Computed values

* ScRhNiGa [F-43m]: PET-OMat-S (machine-learned potential) volume 14.6 A^3/atom
* SrAg2Se2 [I4/mmm]: HSE06 volume 23.7 A^3/atom
* Se4O9 [R-3]: vdW-DF3-opt1 volume 12.4 A^3/atom
* NbIrCuPt [Pmmm]: PBEsol volume 14.4 A^3/atom